Simulation summary

| crystal | space group | case | functional | remark | result |
|---|---|---|---|---|---|
| Fe2Co3 | R-3m | - | r2SCAN | - | ρλ figure of merit along the worst transport axis 8.30 ×10⁻¹⁶ Ω m²; spin polarization of the current 64 % |
| CsRb2YCl6 | P21/c | - | r2SCAN+rVV10 | - | average Bader charge of Cs 0.87 e; average Bader charge of Rb 0.87 e; average Bader charge of Y 2.19 e; average Bader charge of Cl -0.80 e |
| Na3TmBr6 | C2 | - | HSE06 | 4f levels left out | calculated E_gap 5.82 eV |
| CoMnS3 | P-1 | - | r2SCAN | - | shear modulus 34.5 GPa; elastic modulus 86.3 GPa; Poisson's ratio σ 0.25; mass per unit volume 4.24 g/cm3; bulk modulus (K) 47.0 GPa; universal anisotropy index A^U 2.4 |
| Sc2Co17 | R-3m | - | r2SCAN | - | net magnetic moment μ 1.50 Bohr magnetons per atom |
| La3BiSn4O14 | R-3m | - | HSE06 | - | calculated E_gap 4.54 eV |
| K2LiScP2 | Ibam | - | r2SCAN+rVV10 | - | convex hull distance ΔE_hull 0.0 meV/atom; cohesive energy per atom 3.42 eV atom⁻¹; mass per unit volume 2.12 g/cm3 |
| Y5Ru4In | P4/mmm | - | r2SCAN | - | EFG Vzz (In) -4.91 ×10²¹ V/m²; quadrupole asymmetry parameter for indium 0.00; absolute value of eQV_zz/h at the indium nucleus 91.6 MHz; highest ν_NQR(In) 15.3 MHz |
| Ca4MgIn3 | R-3m | - | r2SCAN | - | single-crystal elastic constant C11 77.1 GPa; single-crystal elastic constant C12 19.5 GPa; single-crystal elastic constant C13 8.9 GPa; single-crystal elastic constant C33 88.1 GPa; single-crystal elastic constant C44 19.2 GPa; single-crystal elastic constant C14 -13.5 GPa |
| Ta2RuPd6 | C2/m | - | r2SCAN | - | abs. cross section per particle volume (small sphere in water, 400–700 nm) 10 μm²/μm³; abs. cross section per particle volume (small sphere in water, 700–1350 nm) 3.8 μm²/μm³ |
| CaPd3Sn2 | C2/m | tin-119 Mössbauer spectra | r2SCAN | - | average Mössbauer isomer shift (IS) referenced to CaSnO3 or SnO2 1.78 mm/s |
| KAuPSeS2 | C2/m | - | r2SCAN+rVV10 shifted to the HSE06 gap | - | calculated absorption edge offset above Eg 0.13 eV; E_onset (direct absorption, α = 10/μm) 3.26 eV; absorption coefficient at 589 nm from direct transitions 0.00 per μm; ideal solar cell efficiency for a 0.5 μm thick absorber with direct absorption only 14.2 % |
| LiBiMnBr6 | P-31c | - | r2SCAN+U+rVV10 | - | mean atomic spin moment of manganese including its induced spin density 5 Bohr magnetons |
| NaBa2CeSe4 | P2/m | - | r2SCAN+rVV10 shifted to the HSE06 gap | - | calculated absorption edge offset above Eg 1.60 eV; E_onset (direct absorption, α = 10/μm) 4.03 eV; absorption coefficient at 589 nm from direct transitions 0.013 per μm; ideal solar cell efficiency for a 0.5 μm thick absorber with direct absorption only 4.4 % |
| Li2MnHf2Se6 | C2/m | - | r2SCAN | - | net magnetic moment μ 0.00 Bohr magnetons per atom |
| Fr4HBr3 | Cmmm | - | HSE06 | - | calculated E_gap 3.75 eV |
| Sr3LaCr2Mo2O12 | Pm | - | r2SCAN+U | - | saturation magnetisation μ_0M_s 0.14 T |
| K4NaZn3F12 | Im-3m | - | HSE06 | - | largest unsigned sphere-projected magnetic moment among zinc sites 0.11 Bohr magnetons |
| Cr5Ir6Al | Immm | - | r2SCAN | - | net magnetic moment μ 0.00 Bohr magnetons per atom |
| CsBaMg2F7 | P4/mmm | - | r2SCAN shifted to the HSE06 gap | - | static index of refraction (electronic only) 1.47; ε∞ 2.15; n at 589 nm 1.47; Δn(λ → ∞) 0.007; birefringence at 589 nm 0.008; V-number 97 |
| NaRhF6 | C2/m | - | r2SCAN | - | electron DOS effective mass 6.2 m_e; conduction band effective density of states Nc at 300 K 3.9e+20 cm^-3; energy separation to the next conduction band of the same spin 0.00 eV; absolute energy difference between the majority- and minority-spin conduction band edges 2.46 eV; effective hole mass 12 m_e; mdh* 6.6 m_e |
| RbHgSbSe3 | P2_1/c | - | r2SCAN+rVV10 | - | single-crystal elastic constant C44 16.6 GPa; single-crystal elastic constant C55 12.9 GPa; single-crystal elastic constant C66 9.7 GPa; single-crystal elastic constant C15 -6.3 GPa; single-crystal elastic constant C25 0.8 GPa; single-crystal elastic constant C35 3.3 GPa |
| Ti3Mo2Au | P4/mmm | - | r2SCAN | - | calculated band gap including spin-orbit coupling 0.00 eV |
| YPtAu2 | I-4m2 | - | r2SCAN | - | shortest Pt–Au bond length 2.94 Å; shortest Y–Au bond length 2.94 Å |